Calculated properties

Re2Zn in I4/mmm, tetragonal; DFT-PBE (remark: without LO-TO splitting); highest-frequency Γ mode without LO–TO splitting 222 cm^-1
rutile HfO2 in P42/mnm; AM05; bulk modulus B 227 GPa [measured: HfO2 (PbCl2 type, Pnma): bulk modulus = 340 GPa]